Simulation summary

Calculations on Fe3AlO6 in R32 with r2SCAN+U yield a strain at the best match to Co(0001) that keeps its symmetry of 0.9 %.